{"compound": "MgFeC", "space_group": "No. 129", "system": "spin-paired calculation", "method": "r2SCAN meta-GGA", "computed band gap [eV]": 0.00}